Compound  System  Theory  Remark  C_Q(¹⁷O) [MHz]  EFG asymmetry parameter η
amorphous InGaZnO4  O atom (bonded to 2 Ga and 1 Zn; 3.91 Å from the defect) at an O vacancy holding two H (charge +2; as one H on metal and a hydroxyl; the missing O was bonded to 2 In and 1 Ga; nearest metals Ga at 1.8 Å, In at 2.1 Å, In at 3.0 Å, Ga at 3.7 Å and Ga at 3.7 Å)  DFT (r2SCAN)  such values missed their lab check; a learned potential made the glass  5.45  0.79